Formula & Space group & System & Functional & Energy of formation [eV/atom] & expt. \\
\hline
MnLiSbO$_4$ & Imma & - & r2SCAN+U & -1.93 & - \\
sodium cobalt hydride (Na$_4$CoH$_6$) & Im-3m & - & r²SCAN & -0.20 & - \\
NaGeO$_5$P & Pna2$_1$ & - & r²SCAN & -2.19 & - \\
YGaO2 & R3m & - & r2SCANh & -2.40 & - \\
Cd$_3$Si$_{13}$P$_{12}$Cl$_{10}$ & P-3 & - & r2SCAN+rVV10 & -0.62 & - \\
mercury iron niobium oxide (HgFe$_2$NbO$_6$) & Immm & - & r2SCAN+U & -1.88 & - \\
Cr3AsS7 & R3 & - & r²SCAN & -0.61 & - \\
Mn-Be compound MnBe$_2$ & Fd-3m & - & GGA-PBE & -0.23 & - \\
Cs$_2$CdBr$_4$ (cesium tetrabromocadmate) & P2$_1$/m & - & r2SCAN+rVV10 & -1.64 & - \\
Sc-Co-Ni compound ScCo$_4$Ni & F-43m & - & r²SCAN & -0.09 & - \\
LiVCl3 & C2/m & - & r2SCAN+U+rVV10 & -1.77 & - \\
Pa-Sc-Zr-Pt compound Pa$_2$Sc$_2$ZrPt$_5$ & Cmcm & ISPIN = 1 & r²SCAN & -1.16 & - \\
double perovskite CdBa$_2$TeO$_6$ & - & - & GGA-PBE & -1.90 & - \\
PbS (lead sulfide) & Pm-3m & - & r²SCAN & -0.40 & PbS (Fm-3m): formation enthalpy -100 kJ/mol, or -0.518 eV/atom (298 K) \\
protactinium ruthenium hydride (PaRuH$_3$) & Cmcm & - & r²SCAN & -0.39 & - \\
cerium uranium oxide (CeU$_2$O$_7$) & Imm2 & - & r2SCAN+U & -3.40 & - \\